- Y4Sb3Te (Pmmm, No. 47): r²SCAN plasma energy 3.5 eV, root mean square Fermi speed 0.75 ×10⁶ m/s, states of both spins at Fermi level 0.25 per eV per atom, electron phonon coupling lambda 0.17, transport electron phonon coupling 0.22, phonon energy below which half of the transport coupling lies 17 meV
- YHg3 intermetallic (P63/mmc, No. 194): r²SCAN plasma energy 5.2 eV, root mean square Fermi speed 0.73 ×10⁶ m/s, coupling weighted logarithmic mean phonon energy 6.5 meV, coupling weighted root mean square phonon energy 8.6 meV, lambda times mean square phonon energy 45 meV², phonon energy below which half of lambda lies 6.3 meV